According to PET-OMat-S (machine-learned potential), a neutral B vacancy (V_{B}) (site 2 of 2) in Al₂BP₃ [#8] (72-atom cell, chemical potentials of the pure elements) has a ΔE_f of 2.37 eV.

At the revTPSS level, a neutral Te vacancy (V_{Te}) in CdMg₂TeO₆ [#146] (40-atom cell, chemical potentials of the pure elements) (remark: doubtful: it includes the strain energy of another functional's geometry) shows a ΔE_f of 12.29 eV.

At the r2SCAN meta-GGA level, a neutral Sn vacancy (next to 2 Ca, 2 Mg and 8 Sn) in CaMgSn6 [P4/mmm] (32-atom cell, from the pure elements) shows a ΔE_f of 0.24 eV.

At the DFT (PBEsol) level, a neutral Zn vacancy (V_{Zn}) in ZnPd₄Sc₅ [#123] (40-atom cell, chemical potentials of the pure elements) shows a ΔE_f of 1.44 eV.

According to DFT (PBEsol), a neutral Fe-on-Zn antisite (Fe_{Zn}) in ZnFeTa₄ [#124] (24-atom cell, chemical potentials of the pure elements) has a ΔE_f of -0.27 eV.

According to SevenNet-0 (machine-learned potential), a neutral Ba vacancy (V_{Ba}) in FeBaP [#129] (24-atom cell, chemical potentials of the pure elements) (remark: doubtful: it relaxed to a cell whose proportions differ from the given one's by over 8%) has a ΔE_f of 1.02 eV.

According to SCAN, a neutral Sc vacancy (V_{Sc}) (next to 1 P and 4 S) in Sc₈P₃S₄ [#12] (30-atom cell, chemical potentials of the pure elements) (remark: doubtful: it includes the strain energy of another functional's geometry) has a ΔE_f of 1.99 eV.

At the PET-OMat-S (machine-learned potential) level, a neutral Nb vacancy in Ti4NbCN4 [R3m] (40-atom cell, from the pure elements) shows a ΔE_f of 1.16 eV.

At the r2SCAN meta-GGA level, a neutral P vacancy (3-fold site) in CrNiP [P-62m] (27-atom cell, from the pure elements) (remark: doubtful) shows a ΔE_f of 3.75 eV.

At the WC level, a neutral In interstitial in InAl7N8 [Cm] (32-atom cell, from the pure elements) (remark: doubtful: it includes the strain energy of another functional's geometry) shows a ΔE_f of 11.08 eV.

According to HSE06 hybrid DFT, a neutral Al-on-Co antisite (Al_{Co}) in AlCo₂Ge [#123] (32-atom cell, chemical potentials of the pure elements) (remark: doubtful: it includes the strain energy of another functional's geometry) has a ΔE_f of 1.77 eV.

According to r2SCAN+rVV10, a neutral native Ta interstitial (Taᵢ) in TaHf₃Se₈ [#164] (36-atom cell, chemical potentials of the pure elements) (remark: doubtful: it includes the strain energy of another functional's geometry) has a ΔE_f of 1.26 eV.

According to HSE06 hybrid DFT, a neutral B vacancy (V_{B}) in InZr₃B [#221] (35-atom cell, chemical potentials of the pure elements) (remark: doubtful: it includes the strain energy of another functional's geometry) has a ΔE_f of 2.17 eV.

According to r2SCAN+rVV10, a neutral Pt vacancy (V_{Pt}) in Ni₃PtCo₂Fe₂ [#25] (32-atom cell, chemical potentials of the pure elements) (remark: doubtful: it includes the strain energy of another functional's geometry) has a ΔE_f of 2.67 eV.

According to r2SCAN+rVV10, a neutral Sb-on-Sn antisite (Sb_{Sn}) (6-fold site) in Sn₂Ni₃Sb₂ [#1] (35-atom cell, chemical potentials of the pure elements) (remark: doubtful: it includes the strain energy of another functional's geometry) has a ΔE_f of 0.24 eV.

At the HSE06 hybrid DFT level, a neutral native Ir interstitial (Irᵢ) in CoIrLaO₆ [#149] (27-atom cell, chemical potentials of the pure elements) (remark: doubtful: it includes the strain energy of another functional's geometry) shows a ΔE_f of -1.01 eV.

At the DFT (PBEsol) level, a neutral Ag vacancy (V_{Ag}) in AlAgAu₂Te₄ [#121] (32-atom cell, chemical potentials of the pure elements) shows a ΔE_f of 0.62 eV.

According to HSE06 hybrid DFT, a neutral S vacancy (site 3 of 6) in CdZn3S3Se [P3m1] (48-atom cell, from the pure elements) has a ΔE_f of 3.70 eV.

At the optB88-vdW level, a neutral Co vacancy in Co2AuS4 [I41/amd] (28-atom cell, from the pure elements) (remark: doubtful: it includes the strain energy of another functional's geometry) shows a ΔE_f of 3.09 eV.

At the r2SCAN meta-GGA level, a neutral La vacancy (V_{La}) in AuRh₂La₂ [#65] (25-atom cell, chemical potentials of the pure elements) shows a ΔE_f of 3.82 eV.

At the r2SCAN meta-GGA level, a neutral native Te interstitial (Teᵢ) in ordered Hg₀.₈₇₅Zn₀.₁₂₅Te [#38] (32-atom cell, chemical potentials of the pure elements) (remark: doubtful: the cell, or its vacuum, may be too small for this result) shows a ΔE_f of 1.34 eV.

At the DFT (PBEsol) level, a neutral Na-on-K antisite (Na_{K}) (6-fold site) in ordered K₁.₅Na₀.₅PO₃F [#164] (42-atom cell, chemical potentials of the pure elements) shows a ΔE_f of 0.53 eV.

At the SevenNet-0 (machine-learned potential) level, a neutral In-on-La antisite (In_{La}) in InLaO [#129] (24-atom cell, chemical potentials of the pure elements) shows a ΔE_f of 3.71 eV.

According to DFT-LDA, a neutral Pt-on-Ir antisite (Pt_{Ir}) in Al₄Pt₃IrY₂ [#115] (40-atom cell, chemical potentials of the pure elements) (remark: doubtful: it includes the strain energy of another functional's geometry) has a ΔE_f of -0.47 eV.